zinc blende indium monophosphide, vacancy-mediated Be diffusion on the In sublattice, path: the lowest for long-range travel, charge -4 by HSE06 (remark: the pair may not be bound; the same calculation in r2SCAN missed its lab check) → lowest principal value of the saddle's elastic dipole less the ground state's orientation average (positive if it expands the crystal) -0.2 eV, middle principal value of the saddle's elastic dipole less the ground state's orientation average (positive if it expands the crystal) 3.4 eV, highest principal value of the saddle's elastic dipole less the ground state's orientation average (positive if it expands the crystal) 8.6 eV